Simulation summary

Q: What does ωB97X-D3(BJ) give for the addition WO₂Cl₂(g) + H₂S(g) → WO(OH)(SH)Cl₂(g)?
A: The Hirshfeld charge of W in the first reactant is 0.78 e, the r(H-S) for the reacting bond of reactant 2 is 1.34 Å and the Mayer bond order of the second reactant's reacting hydrogen–sulfur bond is 0.99.